Simulation summary

r2SCAN gives Co diffusion in the Rh bulk (remark: this method missed its lab check) a diffusion barrier of the Co_RhV_Rh pair of 1.65 eV.